Simulation summary

Q: What does rev-vdW-DF2 give for Si2H6 on Rh(111) with 1.3 hfac nm⁻² preadsorbed (1.57 nm² cell, hfac: hexafluoroacetylacetonate) (remark: this method missed its lab check on clean surfaces; it may split as it lands)?
A: The energy of adsorption (negative = exothermic) is -0.22 eV.

Q: What does RPBE//rev-vdW-DF2 give for the reaction SiHCl3* → SiCl3* + H* on Si-terminated MnP-type RhSi(011) (axes b < a < c) precovered with 3.8 CH2CHCH2 per nm² (1.58 nm² cell) (remark: the layer has a lower arrangement that the search missed; the layer rearranges into a higher form than its reference, and a lower one may exist; further bonds break past the saddle)?
A: The activation energy from the adsorbed reactant is 0.54 eV.